Calculated properties

YNiAl2 (space group Cmcm), r2SCAN structure, axes a < c < b
functional: r2SCAN
ballistic conductance per area (across the (111) plane): 0.484 ×10¹⁵ S/m²